Computed values

[WC] Ti6O (space group Cmmm) (remark: doubtful: it includes the strain energy of another functional's geometry): formation energy per atom = -0.87 eV per atom
[SevenNet-0+D3(BJ) (machine-learned potential)] K6CuSi2O8 (space group P-1), P substituting for O (site 4 of 4), 1 in 16: substitution energy = 4.91 eV
[r2SCAN+D3(BJ)] YSiTe3 (space group P-31m), isolated sheet, 2 ML: cleavage energy Ecl = 0.27 J/m2
[DFT (r2SCAN)] EuCl2 (space group Pnma), (010)-oriented surface, 4.4 Å slab: γ_surf = 0.14 J/m2
[hybrid DFT (HSE06)] Hf3Zn3N (space group Fd-3m), Ga substituting for Zn (12-fold site), 1 in 12: average DOS within approximately ±0.4 eV of the Fermi level = 0.473 states/eV per atom
[PET-OMat-S+D3(BJ) (machine-learned potential)] Al7As6Sb (space group R3m), neutral As vacancy (site 1 of 6), 42-atom cell, from the pure elements: formation enthalpy = 3.73 eV
[DFT (PBEsol)] HfTiSi2O8 (space group Immm), neutral Si-on-Ti antisite, 48-atom cell, from the pure elements: formation enthalpy = 1.76 eV
[DFT (r2SCAN)] Ga3In2PAs4 (space group Imm2), (100)-oriented surface, 8.2 Å slab: γ_surf = 0.64 J/m2